Calculations on Si7Ge5P16 [P1] with rev-vdW-DF2 yield a computed energy band gap of 0.62 eV.
With HSE03, we obtain for HfNbW2C4 [Cmmm] (constrained to the HfNbTi2C4 lattice) a computed energy band gap of 0.00 eV.